First-principles data

* Ni1 O3 Pd1 in C2/m, no. 12: r2SCAN+U density ρ 6.30 g/cc, energy relative to the most stable decomposition products 77 meV atom⁻¹
* B4 F25 Mg2 Sb3 in P1, no. 1: r2SCAN+rVV10 density ρ 3.61 g/cc, energy relative to the most stable decomposition products 25 meV atom⁻¹, cohesion energy 4.75 eV atom⁻¹
* Ba1 K4 P6 Zn6 in P312, no. 149: DFT-r2SCAN density ρ 3.37 g/cc, energy relative to the most stable decomposition products 61 meV atom⁻¹, cohesion energy 2.64 eV atom⁻¹
* O3 P1 Tl1 in Pnma, no. 62: r2SCAN+rVV10 density ρ 5.91 g/cc, energy relative to the most stable decomposition products 14 meV atom⁻¹, cohesion energy 4.89 eV atom⁻¹
* LiCaNb2O6 in R3: DFT-PBEsol density ρ 4.67 g/cc, energy relative to the most stable decomposition products 60 meV atom⁻¹, total density of states (TDOS) at E<sub>F</sub> 0.22 per eV per atom
* OsSiTe in P21/c: r2SCAN+rVV10 density ρ 10.33 g/cc, energy relative to the most stable decomposition products 180 meV atom⁻¹, cohesion energy 5.44 eV atom⁻¹
* O8 Ti5 in Cm, no. 8: DFT-r2SCAN density ρ 4.35 g/cc, cohesion energy 6.73 eV atom⁻¹, total density of states (TDOS) at E<sub>F</sub> 0.216 per eV per atom
* Ba2Mg4Bi3Sb in P3m1: DFT-r2SCAN density ρ 5.50 g/cc, energy relative to the most stable decomposition products 1 meV atom⁻¹, cohesion energy 2.87 eV atom⁻¹
* La8Cu7O19 in P-1: r2SCAN+U density ρ 6.95 g/cc, energy relative to the most stable decomposition products 26 meV atom⁻¹
* As1 I1 Zn2 in I-42d, no. 122: DFT-r2SCAN density ρ 5.06 g/cc, energy relative to the most stable decomposition products -3 meV atom⁻¹, cohesion energy 2.18 eV atom⁻¹
* Ba2 Cu1 O3 in Immm, no. 71: r2SCAN+U density ρ 6.27 g/cc, energy relative to the most stable decomposition products -24 meV atom⁻¹
* Al1 Cd1 Sb1 Te1 in Pmn2<sub>1</sub>, no. 31: r2SCAN+rVV10 density ρ 5.11 g/cc, energy relative to the most stable decomposition products 6 meV atom⁻¹, cohesion energy 2.96 eV atom⁻¹
* Fe1 Sc3 in Cmcm, no. 63: DFT-r2SCAN density ρ 3.81 g/cc, energy relative to the most stable decomposition products 80 meV atom⁻¹, cohesion energy 4.17 eV atom⁻¹, total density of states (TDOS) at E<sub>F</sub> 0.74 per eV per atom
* Ca1 Nd3 Sc4 Te8 in R3m, no. 160: DFT-r2SCAN density ρ 6.02 g/cc, energy relative to the most stable decomposition products 103 meV atom⁻¹, total density of states (TDOS) at E<sub>F</sub> 0.34 per eV per atom
* Ge1 Mg1 P2 in P-4m2, no. 115: DFT-r2SCAN density ρ 3.00 g/cc, energy relative to the most stable decomposition products 72 meV atom⁻¹, cohesion energy 3.42 eV atom⁻¹; vs measured: Ge1 Mg1 P2 (sphalerite, F-43m): density = 2.92 g/cm³ (298 K, X-ray)
* MnB4 in P42/nmc: DFT-r2SCAN density ρ 4.60 g/cc, energy relative to the most stable decomposition products 422 meV atom⁻¹, cohesion energy 5.41 eV atom⁻¹, total density of states (TDOS) at E<sub>F</sub> 0.19 per eV per atom; vs measured: MnB4 (C2/m): density = 4.45 g/cm³ (X-ray density)